First-principles data

## the fourth transition state in the aqueous cleavage of the B-N bond of B(NH2)2-NHB(NH2)2 (a cluster model of boron nitride) by water (helped by H3PO4), 3 further explicit waters, etchant at 1 mol/L, associative path; at this point: 3 H transfers
B3LYP-D4/C-PCM results
B(central)–N(leaving) bond length: 1.602 Å
magnitude of the imaginary wavenumber: 399 1/cm